Simulation summary

At the optB86b-vdW level, Fe3TlSe3 [P63/m] (spins ferromagnetic) shows a DOS near E_F (about ±0.4 eV) of 0.604 states/eV per atom, a spin polarization ratio near the Fermi energy of 36.38 % and a largest atomic spin magnetic moment of 2.011 Bohr magnetons.
At the DFT (PBE) level, W3NbSi8 [C2/m, monoclinic] shows a DOS near E_F (about ±0.4 eV) of 0.218 states/eV per atom.